| Crystal | System | Functional | Remark | Energy of the final state relative to the neutral passivated site alone and a hole at the valence edge of Si [eV] |
|---|---|---|---|---|
| •N=Si2 center near the interface of Si3N4 on Si(001) | 0.1 Å into the Si from interface 2, total charge +1, reaction: N-H → bare N + H in a nearby bond | HISS | one path at one site in one model; the products have a lower arrangement; not checked against measurements | 2.61 |